Simulation summary

half-Heusler TiPtGe [F-43m]
functional: PET-MAD-S 1.6+D3(BJ) (machine-learned potential)
energy of formation: -1.0 eV per atom

NbWReS6 [Cm], sheet, 1 layer
functional: PBE+D3(BJ)
energy of formation: -0.9 eV per atom

CuGaSSe [P3m1]
functional: DFT (PBE)
remark: doubtful: it includes the strain energy of another functional's geometry
energy of formation: -0.4 eV per atom

Si7Ge [P-43m]
functional: MACE-MPA-0 (machine-learned potential)
energy of formation: 0.0 eV per atom

InGa3PAs2Sb [Pmm2]
functional: r2SCAN meta-GGA
remark: doubtful: it includes the strain energy of another functional's geometry
energy of formation: -0.4 eV per atom

C49 TiSi2 [Cmcm]
functional: DFT (PBEsol)
remark: doubtful: it includes the strain energy of another functional's geometry
energy of formation: -0.7 eV per atom
measured: TiSi2 (Fddd): formation enthalpy = -42.9 kcal/mol (298 K)

Cr2TaNbSe8 [Pm]
functional: rev-vdW-DF2
energy of formation: -0.6 eV per atom

InGaO3 [R32]
functional: DFT-LDA
energy of formation: -1.9 eV per atom

ScAl5N6 [C2/m]
functional: DFT (PBEsol)
energy of formation: -1.4 eV per atom

α-moly disilicide
functional: PET-OMat-S (machine-learned potential)
energy of formation: -0.5 eV per atom
measured: formation enthalpy = -131.5 kJ/mol (tetragonal)

Sr2ZrTiO6 [Fm-3m]
functional: PW91
remark: doubtful: it includes the strain energy of another functional's geometry
energy of formation: -3.2 eV per atom

La2HfTiO7 [Imma]
functional: DFT (PBEsol)
remark: doubtful: it includes the strain energy of another functional's geometry
energy of formation: -3.5 eV per atom

AuCu2 [P-3m1]
functional: DFT-LDA
energy of formation: 0.1 eV per atom

molybdenum tetraboride [Immm]
functional: revPBE
remark: doubtful: it includes the strain energy of another functional's geometry
energy of formation: -0.2 eV per atom

Y4C4IBr3, 2D sheet
functional: DFT (PBE)
remark: doubtful: it includes the strain energy of another functional's geometry
energy of formation: -1.1 eV per atom

K2Zn6O7 [P4_2/mnm]
functional: TPSS
remark: doubtful: it includes the strain energy of another functional's geometry
energy of formation: -1.4 eV per atom